DFT results

At the r²SCAN+rVV10 level, USbSe$_4$ (C2/m) shows an effective mass of electrons of 5.60 m_0.